* reaction CH3OH* → CH3* + OH* on Ru(10-15) precovered with 1.2 dmpd per nm², 1.69 nm² cell, dmpd: 2,4-dimethylpentadienyl: RPBE//rev-vdW-DF2 (remark: the clean surface was searched harder than the layer; the clean surface's cell may differ in width) transition-state destabilization relative to the clean surface, both energies referenced to the gas (positive = less stable) 0.32 eV